With HSE06 hybrid DFT, we obtain for NdOF [Pnma] (remark: 4f levels left out) a computed Eg of 6.53 eV.
With r2SCAN meta-GGA, we obtain for Sr3CaAl2Ir2SbAsO6 [No. 7] (spin-unpolarized) a volume of 15.8 Å³ per atom.
With DFT (PBEsol), we obtain for Cu5Te4 [No. 25] a volumetric mass density of 7.57 g/cc, an energy relative to competing phases of -4 meV per atom and a density of states at the Fermi energy of 0.41 per eV per atom.
With r2SCAN meta-GGA, we obtain for the Cs3Ag(100) surface [No. 63] a surface energy σ of 0.07 J m⁻².
Calculations on silver(III) oxide (Ag2O3) [No. 43] with r2SCAN+U yield a computed Eg of 0.71 eV.
Calculations on Ca2TiNbO6 [No. 14] with r2SCAN+rVV10 yield a modulus of elasticity in shear of 99 GPa and a Young's modulus E of 252 GPa.
With r2SCAN meta-GGA, we obtain for KNaCaSiS4 [P21] (temperature: 300) a phonon thermal conductivity along the c axis at 300 K from r2SCAN Boltzmann transport calculations of 0.69 W/(m·K).
Calculations on Cs3Se2S [No. 189] (temperature: 300) with Boltzmann equation in PET-MAD, on a structure that the potential relaxed and DFT didn't yield a phonon ⟨Γ/ω⟩ at 300 K (MLIP, BTE) of 7.80 %.
Calculations on LuYAl6 [No. 123] with r2SCAN meta-GGA yield an E_form of -0.44 eV/atom.
Calculations on La3Rh6Sb5 [Pmmn] with r2SCAN meta-GGA yield a volume of 21.8 Å³ per atom.
Calculations on Pt3TiO8 [No. 2] with r2SCAN+U yield a modulus of elasticity in shear of 46 GPa and a Young's modulus E of 120 GPa.
Calculations on Ba4PbBi2SnO12 [No. 146] with r2SCAN meta-GGA yield a computed Eg of 0.00 eV.
With DFT-LDA, we obtain for the (111) surface of Sc3MgC [Pm-3m] a surface energy σ of 1.69 J m⁻².
With r2SCAN meta-GGA, we obtain for Co3Be5B [No. 189] a volume of 8.1 Å³ per atom.
Calculations on the (103) surface of Mn2GaAlSi2 [P4mm] (no spin) with r2SCAN meta-GGA (remark: may be polar) yield a surface energy σ of 2.16 J m⁻².
Calculations on Tl2GaTi(AsO4)3 [P213] with r2SCAN meta-GGA yield a volume of 13.9 Å³ per atom.